DFT results

With vdW-DF3-opt2, we obtain for ordered In<sub>0.2</sub>Ga<sub>0.8</sub>As in #160 (remark: doubtful: it includes the strain energy of another functional's geometry) a formation energy from the elements of -0.27 eV per atom.
Calculations on AgK<sub>5</sub>O<sub>2</sub>Po in #123 with r²SCAN (remark: doubtful) yield a CBM effective mass of 0.55 m0.
Calculations on La<sub>4</sub>GeP in #123 with MS-PBEl (remark: doubtful: it includes the strain energy of another functional's geometry) yield a formation energy from the elements of -0.79 eV per atom.
With GGA-PBEsol, we obtain for Sn<sub>2</sub>AgSc in #123 a density of electronic states g(E) within roughly 0.2 eV on either side of the Fermi level of 0.482 states/eV per atom, a Hill shear modulus of 23.15 GPa, a Hill Young's modulus E<sub>H</sub> of 63.41 GPa, an elastic stiffness coefficient c<sub>11</sub> of 101.7 GPa, an elastic stiffness coefficient c<sub>12</sub> of 80.53 GPa and an elastic stiffness coefficient c<sub>13</sub> of 59.05 GPa.
Calculations on SnNi<sub>4</sub>Lu in #216 with r2SCAN+rVV10 yield a formation energy from the elements of -0.39 eV per atom.
With GGA-PBEsol, we obtain for ordered PbS<sub>0.75</sub>Te<sub>0.25</sub> in #160 a formation energy from the elements of -0.32 eV per atom.
Calculations on Sn4SSeTe2 in R-3m (at the lattice parameters of Pb4SSeTe2) with HSE yield a calculated E<sub>g</sub> of 0.23 eV.
With r²SCAN, we obtain for ZnMgBaSe<sub>3</sub> in #63 a formation energy from the elements of -1.54 eV per atom.